RPBE ΔSCF on r2SCAN+rVV10 geometries run on clean (0001) surface of cobalt, surface Co atom (bonded to 9 Co, and to C of the adsorbate; 0.1 Å above the adsorbate-free surface's top heavy atom; one of 6 alike) beside reacted AlMe3 (split into CH3Al (on Co) and 2 × CH3 (on Co)), coverage 1.19 per nm² (remark: its lab check passed, but had no case like this; its calibration, in a metal, may not carry over; other products may be lower; about the mean of a spin-split line) finished: binding energy Eb of the cobalt 2p3/2 level with respect to the Fermi energy after calibration to one experimental line = 778.20 eV